Calculations on NaAgZnSiTe4 (No. 82) with DFT (LDA) yield a heat of formation of -0.3 eV atom⁻¹. Calculations on D022 VPd3 (I4/mmm) (-2% biaxial strain in the (001) plane) with LDA (VWN) yield a magnetic moment of 0.0 μB/atom. Calculations on CuSc3P2Te2 (No. 115) with HISS yield a calculated band gap of 1.7 eV. With SCAN+rVV10, we obtain for Nb2Pt3 (I4/mmm) an average volume per atom of 16 A^3/atom. With PET-OMAD-S (machine-learned potential), we obtain for CdZn2SeTe2 (No. 3) (under uniaxial strain of +1.2% in the [010] direction) a total energy per atom referenced to zero strain of 0.740 meV/atom and a σ (uniaxial, tension positive) of 0.768 GPa. With LDA+U+SOC, we obtain for CsDyS2 (No. 194) a magnetic moment of 1.2 μB/atom. Calculations on AlVO4 (No. 216) with BLYP yield an average volume per atom of 22 A^3/atom. With DFT-r2SCAN, we obtain for Fe2Pd3Zn (No. 123) a DOS within ~0.2 eV of E_F of 0.501 states/eV per atom, a near-E_F spin polarization of -55.34 % and a largest local spin magnetic moment μ_spin of 3.324 μ_B. Calculations on GaN with DFT-PBEsol yield a min. optical phonon freq. at Γ (imag. as negative) of 136.1 1/cm, an average electronic part of the relative permittivity of 5.859 and a zero-frequency electronic refractive index (directional average) of 2.421. When GaN (P63mc) is measured, the electronic permittivity is 5.3 and the refractive index is 2.3 (wurtzite, infrared). Calculations on Cs2KRbAu2P2 (No. 6) (under 8 GPa pressure) with DFT-PBEsol yield a calculated band gap of 0.4 eV. Calculations on GaScIn2N4 (No. 65) with revPBE0 yield an average volume per atom of 12 A^3/atom. With DFT (LDA), we obtain for Mg5In (P-62m) a DOS within ~0.2 eV of E_F of 0.442 states/eV per atom. Calculations on Ba2MgCdPt4In2 (C222) with DFT-PBEsol yield a B_0 of 82 GPa. With PET-OMAD-S (machine-learned potential), we obtain for AlB3Sb2As2 (Cm) a heat of formation of 0.3 eV atom⁻¹. Calculations on InAlTe3 (No. 12) with HSE06+D3(BJ) yield an average volume per atom of 31 A^3/atom. With SevenNet-0 (machine-learned potential), we obtain for Rb2TeF4Br2 (No. 139) a heat of formation of -2.0 eV atom⁻¹. With PET-OMAD-S (machine-learned potential), we obtain for SrGa2H2 (No. 164) a B_0 of 46 GPa. Calculations on TiNi2Si (No. 225) with DFT-HSE06 yield a calculated band gap of 0.0 eV. With DFT-r2SCAN, we obtain for Ba2HgIn (No. 225) an average volume per atom of 38 A^3/atom. With bond-order (force field), we obtain for CdZn2Te3 (No. 9) (+1.5% (001) biaxial strain) an average volume per atom of 30 A^3/atom. Calculations on Sm2SbO2 (No. 139) with DFT-PBEsol (remark: without LO-TO splitting) yield an ω_max(Γ) of 474 1/cm. With DFT (LDA), we obtain for TlK4CuO2S (No. 123) an average volume per atom of 25 A^3/atom. With DFT (LDA), we obtain for WSnS2Se2 (No. 187) a DOS within ~0.2 eV of E_F of 0.318 states/eV per atom. Calculations on Cs2SrRuO6 (No. 225) with DFT (LDA) yield an electron effective mass of 0.68 m0. Calculations on Ti2GaN (No. 166) with DFT-HSE06 yield a B_0 of 174 GPa. In experiments on Ti2GaN (MAX 211), the bulk modulus is 189 GPa (anvil cell compression). With DFT-r2SCAN, we obtain for Ta2Ni4Al3Ga3 (No. 139) a heat of formation of -0.4 eV atom⁻¹. Calculations on W2Ru3Ir3 (No. 38) with PET-OMAD-S (machine-learned potential) yield a heat of formation of -0.3 eV atom⁻¹. Calculations on InSb (+2% (001) biaxial strain) with PET-OMAD-S+D3(BJ) (machine-learned potential) yield a direction-averaged lattice contribution to the thermal conductivity at room temperature of 11.87 W/(m K), a κ_lat ⊥ c at room temperature of 11.96 W/(m K), a c-axis component of the lattice thermal conductivity tensor at room temperature of 11.69 W/(m K) and an average lattice thermal conductivity of the isotopically pure crystal at room temperature of 11.94 W/(m K). In experiments on InSb (F-43m), the thermal conductivity is 0.16 W/(cm K) (300 K, lattice part, n-type). In experiments on unstrained InSb (F-43m), the thermal conductivity is 0.18 W/(cm K), or 18 W/(m K) (300 K). Calculations on TaPt2SSe5 (No. 156) (ε_biax = +1.6% in the (0001) plane, all other strains zero) with r²SCAN+D3(BJ) (remark: without LO-TO splitting) yield an ω_max(Γ) of 320 1/cm. With DFT-r2SCAN, we obtain for Sn2Ge5Pb (No. 160) an average volume per atom of 28 A^3/atom. Calculations on Sr2CaMg3 (No. 123) with DFT-PBEsol yield a min. optical phonon freq. at Γ (imag. as negative) of 68.62 1/cm, an ab-plane electron-phonon resistivity at room temperature of 19.27 μΩ cm, a 300 K lattice-scattering resistivity along c of 21.69 μΩ cm, an electron-phonon coupling constant λ of 0.305 and an average distance an electron travels between collisions at room temperature of 8.200 nm. Calculations on MoCu3 (No. 225) with SevenNet-0 (machine-learned potential) (remark: without LO-TO splitting) yield an ω_max(Γ) of 207 1/cm.